DFT results

Li2SnGeSe3S (Cm), -1.6% biaxial strain in the (100) plane by r2SCAN (remark: without LO-TO splitting) => top optical phonon 366 cm-1
K2Sn2Se5S (P1) by r2SCAN => density 3.910 g/cm³, mean distance to the nearest neighbour 2.650 Å, lattice constant a 6.963 Å, lattice constant b 7.029 Å, lattice constant c 8.025 Å, mean distance from S to its nearest neighbour 2.264 Å
RhSi2V2 (P4/mbm) by r2SCAN => phonon-limited resistivity at 300 K 72.0 μΩ cm
AsBaCs2SbSr (Pmm2) by r2SCAN+rVV10 => volume 45.9 Å³/atom
AuAlSe2 (P42/m) by vdW-DF2 => elastic Debye temperature 114.7 K
Cu3AsS4 (Pmn21), +1% biaxial strain in the (100) plane, other dimensions held by PBEsol => density of states within about 0.4 eV of the Fermi level 0.239 states/eV per atom, energy relative to the unstrained cell 2.242 meV/atom, mean in-plane stress, positive in tension 1.946 GPa
gamma-CuTi (P4/nmm), [100], [001] shear strain component = +4.5% by r2SCAN => lowest optical phonon at the zone centre (negative if imaginary) 169.0 cm⁻¹
Cd3Pb2S3Te2 (R3m) by PET-OMat-S (machine-learned potential) => volume 33.5 Å³/atom